Calculations on a substitutional Lu impurity at the Hf site (Lu_Hf) in monoclinic hafnium oxide in P21/c (charge +1, spin 1, about C1 symmetry, nucleus: O with 3 Hf at 2.05 to 2.17 Å, 3.86 Å from the atom with the most spin) with PBEsol on HSE06 geometries (remark: a lower, rearranged state exists) yield an isotropic part of the ¹⁷O hyperfine tensor of -4.75 MHz, an axial component of the ¹⁷O hyperfine tensor, (A∥ − A_iso)/2 of -11.6 MHz, an electric quadrupole interaction constant eQV_zz/h of O-17 of -2.16 MHz and a site spin magnetisation (Voronoi-cell integration) of 0.151 electrons.

With r2SCAN on HSE06 geometries, we obtain for a substitutional Ir impurity at the Al site (Ir_Al) in α-alumina in R-3c (charge +2, spin 1, about C1 symmetry, nucleus: O with 3 Al at 1.93 to 2.11 Å and 1 Ir at 1.94 Å, 1.94 Å from the atom with the most spin) (remark: in a test radical the isotropic part was over 25% off the all-electron value) an isotropic part of the ¹⁷O hyperfine tensor of -7.00 MHz and an axial component of the ¹⁷O hyperfine tensor, (A∥ − A_iso)/2 of 4.69 MHz.